Calculated properties

TiNbRu2 (space group P4/mmm) by optB88-vdW -> electronic DOS in a window of about ±0.4 eV centered on the Fermi energy 0.832 states/eV per atom
Zr4RhCu3 (space group R-3m) by BEEF-vdW -> electronic DOS in a window of about ±0.4 eV centered on the Fermi energy 0.896 states/eV per atom
LaYBiTe (space group R3m), selenium-on-tellurium substitution (Se_Te), substituted fraction x = 1/7 by r2SCAN+D3(BJ) -> electronic DOS in a window of about ±0.4 eV centered on the Fermi energy 0.445 states/eV per atom
Ta2GaC MAX phase, lutetium-on-tantalum substitution (Lu_Ta), substituted fraction x = 1/16 by GGA-PBEsol -> electronic DOS in a window of about ±0.4 eV centered on the Fermi energy 0.344 states/eV per atom